First-principles data

4H-SiC, C interstitial next to a vanadium-on-Si substitution, 4H polytype, charge +2, spin 1/2, on the quasi-cubic site of Si, about Cs symmetry, nucleus: V with 5 C at 1.78 to 2.13 Å and 3 Si at 2.47 to 2.56 Å, part of the defect and with the most spin by DFT-HSE06 (remark: transition-metal guests' couplings missed their lab check; the orbital term is left out, and may be large) → A_dip(⁵¹V) (A∥ = A_iso + 2A_dip) -41.2 MHz